We ran HSE06 hybrid DFT on a germanium vacancy close to the Ge(001)/SiO2 interface (d = 7.7 Å into Ge from interface 1, 4 bonded Ge neighbours) (remark: one site in one model; shallow levels aren't counted) and found that its stable charge state q for E_F = E_V (Ge) is -1 e and its stable charge q with the Fermi energy at the bottom of the Ge conduction band is -3 e.

When an O vacancy with added 2 H near the interface of Al2O3 on Ge(001) (0.4 Å into the amorphous Al2O3 from interface 1, the upper (001) face of Ge against Al2O3) is calculated with HSE06 hybrid DFT (remark: one site in one model; shallow levels aren't counted; the passivant doesn't stay bonded at the defect; includes a wider rearrangement of the stack; its rebonding leaves an atom further out short of a bond), the stable charge state q for E_F = E_V (Ge) is 2 e and the stable charge q with the Fermi energy at the bottom of the Ge conduction band is 0.00 e.

When an F-decorated regular Ge-Ge bond near the GeO2/Ge(001) interface (at a depth of 1.1 Å in the Ge from interface 1) is calculated with HSE06 hybrid DFT (remark: one site in one model; shallow levels aren't counted), the stable charge state q for E_F = E_V (Ge) is 1 e and the stable charge q with the Fermi energy at the bottom of the Ge conduction band is -1 e.